Calculations on Hf₂ZrTiO₈ [C2/m, No. 12] (+0.5% biaxial strain in the (001) plane) with HSE (remark: doubtful) yield an electron effective mass m* of 1.06 m_e. Calculations on CoAgCuAl [Pmmm, No. 47] with r²SCAN (remark: doubtful: a missing or small moment may come from starting with too little spin, or none) yield a crystallographic density D_x of 8.229 g/cm3, a mean nearest-neighbour (NN) spacing of 2.558 Å, a lattice parameter along the a axis of 3.612 Å, a unit-cell parameter b of 3.623 Å, a unit cell dimension c of 3.968 Å and a Co-site bond length averaged over the 12 nearest neighbours of 2.642 Å.